bixbyite In2O3, (Al_In + Al_In) complex, charge +1, spin 1/2, on the In site with 6 O at a mean 2.18 Å and the In site with 6 O at a mean 2.19 Å, about C1 symmetry, nucleus: In with 6 O at 2.13 to 2.25 Å, 3.88 Å from the atom with the most spin
functional: HSE06
remark: the isotropic part lacks core polarization
¹¹⁵In HFC tensor principal value closest to zero: -47.0 MHz
intermediate-magnitude principal value of the ¹¹⁵In hyperfine tensor: -51.8 MHz
largest-magnitude principal component of the indium-115 hyperfine interaction: -52.7 MHz

zinc-blende InP (space group F-43m), Mg on In's site next to a vacancy of P, charge +1, spin 1/2, about C3v symmetry, nucleus: In with 3 P at 2.52 Å, with the most spin, mean of 3 alike
functional: HSE06
remark: this charge is never the stable one; the isotropic part lacks core polarization
¹¹⁵In HFC tensor principal value closest to zero: 160 MHz
intermediate-magnitude principal value of the ¹¹⁵In hyperfine tensor: 161 MHz
largest-magnitude principal component of the indium-115 hyperfine interaction: 309 MHz